crystal  space group  method  volume [Å³ per atom]
Cu2SiP2  I-42d  r2SCAN meta-GGA  16
Sc2Pd2BiSb  Pm  r2SCAN meta-GGA  22
cadmium hexacyanoruthenate(II) (Cd2Ru(CN)6)  P-31m  r2SCAN meta-GGA  15
LaEu2Pt3Pb3  Amm2  r2SCAN meta-GGA  25